First-principles data

HSE06 predicts that a near-interface O vacancy with added SH, for a-SiO2 on a-InGaZnO4 (depth in a-InGaZnO4 = 1.3 Å, relative to interface 1) (remark: one site in one model; a metastable level; the glass itself may hold the carrier; the passivant doesn't stay bonded at the defect; includes a wider rearrangement of the stack; an unsure charge correction; this method missed its lab check) has a transition level above valence band of amorphous InGaZnO4 (+4/+3) of 0.90 eV.